1. initially bare TiN(100), after replacing 8.4 N per nm² by 3 F each, reaction N(surface) + 3/2 F2(g) → 3 F(surface) + 1/2 N2(g), 0.71 nm² surface cell: rev-vdW-DF2//r2SCAN+rVV10 (remark: not checked against measurements; a rebuilt layer, which a real surface needn't reach) avg. reaction energy, zero to current coverage -10.06 eV
2. an extra Cl atom in amorphous WN, mean over cells, without zero-point energy: r²SCAN (remark: not checked against measurements; a most stable site has a host atom moved to another place, and a lower one may have been missed; the glass itself settled at a site, which makes this unsure; leaves out a cell with no converged saddle; for H in metallic glasses such barriers are mostly above the measured ones; a learned potential made the glass) activation energy for diffusion 4.73 eV
3. Si (elemental silicon), carbon-vacancy complex, charge +1, spin 1/2, about C3v symmetry, nucleus: Si with 4 Si at 2.35 to 2.36 Å, 4.06 Å from the atom with the most spin, mean of 3 alike: HSE06 (remark: sensitive to the k-mesh; the isotropic part lacks core polarization) ²⁹Si HFC A$_{xx}$ (principal value of smallest magnitude) 3.58 MHz, intermediate-magnitude principal value of the ²⁹Si hyperfine tensor 4.69 MHz, ²⁹Si principal hyperfine coupling constant of largest magnitude 5.13 MHz
4. MoI$_{2}$* → MoI* + I* on the Si-terminated tetragonal MoSi$_{2}$(112) surface: harmonic transition-state theory on RPBE//rev-vdW-DF2 log10 k$_{fwd}$ (s⁻¹) at 200 °C 9.0, log10 k$_{fwd}$ (s⁻¹) at 300 °C 9.6, log10 k$_{fwd}$ (s⁻¹) at 400 °C 10.0, log10 of the site-normalized backward rate constant in s⁻¹ at unit coverages, 300 °C 9.2